Computed values

Q: What does rev-vdW-DF2 give for the reaction Ru(Me-amd)2(CO)2* → Ru(Me-amd)2(CO)* + CO* on Ru(0001) precovered with 5.0 CH3 per nm² (1.59 nm² cell, Me-amd: N,N'-dimethylacetamidinate)?
A: The Ru-C bond length in the transition state (breaking bond) is 2.51 Å, the modulus of the imaginary harmonic frequency of the transition structure on a rigid slab is 175 cm^-1, the net atomic Bader charges summed over the adsorbate in the transition state is -0.94 e and the ZPE(TS) − ZPE(reactant state) is -0.04 eV.